Computed values

r2SCAN run on In2SnS (No. 1) finished: crystal density = 5.022 g/cm^3, avg. NN distance rNN = 2.684 Å, lattice parameter a = 7.559 Å, lattice parameter b = 7.677 Å, unit cell dimension c = 9.106 Å
HSE06 run on Ga2TaSbO8 (No. 65), pressurized to 6 GPa finished: volume per atom = 10.6 A^3/atom
optB88-vdW run on Ag3ZrSe4 (No. 7) finished: DOS near EF (about ±0.4 eV) = 0.406 states/eV per atom
LDA run on C12H4F4I2O2 (No. 2) (remark: doubtful: it includes the strain energy of another functional's geometry) finished: formation energy per atom = -0.40 eV atom⁻¹